Formula, Symmetry, Method, Result
ZrGeTe4, Cmc2_1, HSE06 + SOC, "c-axis Seebeck coefficient αc (undoped, T = 300 K) 272 μV K⁻¹; c-axis Seebeck coefficient αc (undoped, T = 600 K) 126 μV K⁻¹; c-axis Seebeck coefficient αc (undoped, T = 900 K) 70 μV K⁻¹"
MoSeS, P-6m2, HSE06 + SOC, intrinsic Seebeck coefficient at 600 K -206 μV K⁻¹; intrinsic Seebeck coefficient at 900 K -145 μV K⁻¹
CoWB, Pnma, HSE06 + SOC, "intrinsic a-axis thermopower at room temperature -24 μV K⁻¹; intrinsic a-axis thermopower at 600 K -38 μV K⁻¹; intrinsic a-axis thermopower at 900 K -38 μV K⁻¹; thermopower S (undoped, b direction, 300 K) -3 μV K⁻¹; thermopower S (undoped, b direction, 600 K) -5 μV K⁻¹; thermopower S (undoped, b direction, 900 K) -4 μV K⁻¹"
Pd3V2S8, P-3m1, HSE06 + SOC, "intrinsic a-axis thermopower at 900 K -363 μV K⁻¹; c-axis Seebeck coefficient αc (undoped, T = 900 K) -1 μV K⁻¹"